Calculated properties

Task: estimate the r²SCAN result for the 193Ir Mössbauer resonance in Rh3IrZn in #12.
Answer: isomer shift against Ir metal (Ir) 0.56 mm/s

Q: What does r²SCAN give for the 193Ir Mössbauer spectrum of ScNiIrSn in F-43m?
A: The isomer shift against Ir metal (Ir) is 0.24 mm/s.

Q: What does r²SCAN give for the 193Ir Mössbauer resonance in Co6IrPt in #187?
A: The isomer shift against Ir metal (Ir) is 0.71 mm/s.

Task: estimate the r²SCAN result for the 193Ir Mössbauer spectrum of V3RhIr2 in P4/mmm.
Answer: isomer shift against Ir metal (Ir) 1.35 mm/s